r²SCAN-D4//ωB97X-D3(BJ) gives the reactant complex of the gas-phase oxidative addition Ru(cod)(CO)2 + SiH2Cl2 → RuH(SiHCl2)(cod)(CO)2 (singlet; cod: 1,5-cyclooctadiene) (remark: not checked against measurements) an enthalpy at 298 K relative to the separated reactants of -25.4 kJ/mol.
r²SCAN-D4//ωB97X-D3(BJ) gives the prereaction complex for gas-phase formation of BBr(NH2)2 and HBr from BBr2NH2 and NH3 by protonolysis (calculated as a singlet) (remark: not checked against measurements) an enthalpy at 298 K relative to the separated reactants of -42.8 kJ/mol.
ωB97M-V//ωB97X-D3(BJ) predicts that the product complex of the gas-phase abstraction MoH2(EtCp)2 + OH → MoH2(cyclo[C(CHCH3)CHCHCHCH])(EtCp) + H2O (S = 1/2) (remark: not checked against measurements) has an enthalpy at 298 K relative to the separated reactants of -137.0 kJ/mol.
PBE0-D3(BJ)//ωB97X-D3(BJ) predicts that the entrance-channel complex of the gas-phase Co(CH2CHCH2)(CO)3 + Al(C2H5)3 → Co(C2H5)(CO)3 + Al(CH2CHCH2)(C2H5)2 exchange reaction (calculated as a singlet) (remark: not checked against measurements) has an enthalpy at 298 K relative to the separated reactants of -26.3 kJ/mol.
ωB97M-V//ωB97X-D3(BJ) predicts that a reaction intermediate of ScCl3 + BBr3 → ScBrCl2 + BBr2Cl (ligand exchange, gas phase) (singlet spin state, has both the bonds the reaction breaks and those it forms, lies off the path) (remark: not checked against measurements) has an enthalpy at 298 K relative to the separated reactants of -71.9 kJ/mol.
ωB97M-V//ωB97X-D3(BJ) gives the product complex (PC) for the ligand exchange Zr(CH3)2F2(g) + Al(CH3)3(g) → Zr(CH3)3F(g) + Al(CH3)2F(g) (calculated as a singlet) (remark: not checked against measurements) an enthalpy at 298 K relative to the separated reactants of -105.8 kJ/mol.
r²SCAN-D4//ωB97X-D3(BJ) predicts that the reactant complex of the gas-phase protolysis MoF5 + HCOOH → Mo(HCOO)F4 + HF (doublet) (remark: not checked against measurements) has an enthalpy at 298 K relative to the separated reactants of -116.3 kJ/mol.
PW6B95-D3(BJ)//ωB97X-D3(BJ) predicts that a reaction intermediate of TiHI3 + BH3 → TiH2I2 + BH2I (ligand exchange, gas phase) (total spin 0, having both the existing and the new bonds) (remark: not checked against measurements) has an enthalpy at 298 K relative to the separated reactants of -114.5 kJ/mol.
ωB97M-V//ωB97X-D3(BJ) predicts that a reaction intermediate of Ga(C2H5)2(CH3) + Al(CH3)3 → Ga(C2H5)(CH3)2 + Al(C2H5)(CH3)2 (ligand exchange, gas phase) (total spin 0, having both the existing and the new bonds) (remark: not checked against measurements) has an enthalpy at 298 K relative to the separated reactants of -60.1 kJ/mol.
r²SCAN-D4//ωB97X-D3(BJ) predicts that the prereaction complex for gas-phase formation of Nb(NH2NH)(CH3O)4 and CH3OH from Nb(CH3O)5 and N2H4 by protonolysis (calculated as a singlet) (remark: not checked against measurements) has an enthalpy at 298 K relative to the separated reactants of -73.3 kJ/mol.
r²SCAN-D4//ωB97X-D3(BJ) predicts that the reactant complex of the gas-phase abstraction Ni(Me-amd)2 + OH → Ni(CH3NC(CH3)NCH2)(Me-amd) + H2O (doublet; Me-amd: N,N'-dimethylacetamidinate) (remark: not checked against measurements) has an enthalpy at 298 K relative to the separated reactants of -198.5 kJ/mol.
PW6B95-D3(BJ)//ωB97X-D3(BJ) gives the reactant-side complex (gas-phase silylation, RhCl3 + SiHCl3 → Rh(SiCl3)Cl2 + HCl) (calculated as a singlet) (remark: not checked against measurements; a ground state's spin is unsure) an enthalpy at 298 K relative to the separated reactants of -56.6 kJ/mol.